Computed values

BaAu2As2 in P21/m was studied in DFT-r2SCAN, where its average imaginary part of the interband relative permittivity (800–2500 nm) equals 25. CaLa₂ZrAs₄ in No. 10 was studied in r²SCAN+rVV10, where its imaginary part of the interband dielectric function at 0.5 eV equals 5.3, its imaginary part of the interband dielectric function at 0.75 eV equals 11, its imaginary part of the interband dielectric function at 1 eV equals 13, its imaginary part of the interband dielectric function at 1.25 eV equals 13, its imaginary part of the interband dielectric function at 1.5 eV equals 12 and its imaginary part of the interband dielectric function at 2 eV equals 12. Within DFT-r2SCAN, Nb2Ru3Zn2 in C2/m is found to have a mean Bader charge on niobium atoms of 1.26 e, a mean Bader charge on ruthenium atoms of -0.86 e and a mean Bader charge on zinc atoms of 0.02 e. Cd₂ZnTeO₆ in No. 146 was studied in DFT-r2SCAN, where its number of electrons in occupied 5p states per Te atom equals 1.2, its mean energy of the filled tellurium 5p states measured from the valence band edge equals -5.34 eV, its number of electrons in occupied 2p states per O atom equals 5.2 and its mean energy of the filled oxygen 2p states measured from the valence band edge equals -2.43 eV. Mn₄AuZnN₂ in No. 38 was studied in DFT-r2SCAN, where its single-crystal elastic constant C11 equals 226 GPa, its single-crystal elastic constant C12 equals 58.2 GPa, its single-crystal elastic constant C13 equals 59.2 GPa, its single-crystal elastic constant C22 equals 219 GPa, its single-crystal elastic constant C23 equals 66.5 GPa and its single-crystal elastic constant C33 equals 223 GPa. Rh₂Pt₄Cu₃ in No. 12 was studied in DFT-r2SCAN, where its computed bandgap energy equals 0.00 eV. CsSbH2Br8 in P-1 was studied in r²SCAN+rVV10, where its E_f equals -0.68 eV/atom. Ru₂OBr₈ in No. 12 was studied in r²SCAN+rVV10, where its electron band mass equals 4.10 mₑ. LaSc₄Zn₅ in No. 123 was studied in DFT-r2SCAN, where its mean Bader charge on lanthanum atoms equals 0.99 e, its mean Bader charge on scandium atoms equals 1.45 e and its mean Bader charge on zinc atoms equals -1.35 e. Within r²SCAN+rVV10, Sc₂SbTe in No. 123 is found to have a scandium 3d density of states at the Fermi energy per eV per scandium atom of 0.80, an antimony 5s density of states at the Fermi energy per eV per antimony atom of 0.003, an antimony 5p density of states at the Fermi energy per eV per antimony atom of 0.077, a tellurium 5s density of states at the Fermi energy per eV per tellurium atom of 0.005 and a tellurium 5p density of states at the Fermi energy per eV per tellurium atom of 0.055. Nb₁₂AuAl₃ in No. 47 was studied in DFT-r2SCAN, where its reflectivity at 450 nm equals 57 %, its reflectivity at 550 nm equals 61 %, its reflectivity at 633 nm equals 65 % and its reflectivity at 650 nm equals 65 %. ZnPdScO4 in C2/c was studied in DFT-HSE06, where its largest sphere-integrated Pd moment magnitude equals 0.56 Bohr magnetons and its largest sphere-integrated O moment magnitude equals 0.16 Bohr magnetons.